First-principles data

At the PBEsol level, Ga<sub>4</sub>PAsSb<sub>2</sub> (Pm) (+2.4% [100] uniaxial strain, lateral dimensions fixed) shows an E<sub>strained</sub> − E<sub>unstrained</sub> of 3.789 meV atom⁻¹ and a stress along the uniaxial loading direction (positive for tension) of 2.063 GPa.